Calculated properties

interstitial-type H defect near the boundary of non-crystalline HfO₂ on non-crystalline In₃GaZn₂O₈, 6.3 Å from interface 1 in a-In₃GaZn₂O₈, bonded to 1 O for q = +1 and to 2 In for q = -1
functional: DFT-HSE06
remark: one site in one model; one charge is only metastable; the glass itself may hold the carrier; its depth differs with its charge; this method missed its lab check
Et − Ev (+1/-1), a-In₃GaZn₂O₈: 3.20 eV
thermodynamic transition level (+1/-1), energy below the conduction band minimum of amorphous In₃GaZn₂O₈: -0.94 eV
Et − Ev (+1/-1), a-HfO₂: 3.37 eV
thermodynamic transition level (+1/-1), energy below the conduction band minimum of amorphous HfO₂: 2.19 eV